Calculated properties

compound; system; functional; remark; result
otherwise H-passivated (110) surface of Si; "band of the bend of SiH bonded to three Si (mixed with the wag of PH2 bonded to Si; 7 modes per cell) at the reacting site after the step PH3(g) → PH2* + H* (at two bonded surface atoms (bare Si and bare Si)), 1.3 nm² surface cell"; rev-vdW-DF2; the product may have lower forms; harmonic wavenumber (intensity-weighted mean) 612 cm-1
amorphous SiO2 with 4.1 OH/nm²; "band of the torsion of OH bonded to Si (mixed with the bend of OH bonded to Hf and Si; one mode per cell) at the reacting site before the step O-H* + (O)2HfCl2* → (O)3HfCl* + HCl (earlier: HfCl4 binds at O-H and loses Cl as HCl, then the grafted group loses Cl as HCl to another O-H), 1.5 nm² surface cell"; r2SCAN+rVV10; "such values missed their lab check in r2SCAN+rVV10; one small patch, and a learned potential made the glass"; "harmonic wavenumber 490 cm-1; harmonic wavenumber with D in place of H 363 cm-1"